Formula & Method & Remark & Result \\
\hline
c-BN(100) with an IrGe(001) overlayer & r2SCAN+rVV10 & this method failed a lab check: work of separation & interfacial work of separation 2.86 J/m2 \\
cubic cadmium sulfide (110)/Ba$_3$P$_2$O$_8$(01-15) stack & r2SCAN+rVV10 with HSE06 band edges & - & band offset VBM(CdS) − VBM(Ba$_3$P$_2$O$_8$) 1.74 eV; band offset CBM(CdS) − CBM(Ba$_3$P$_2$O$_8$) -3.21 eV \\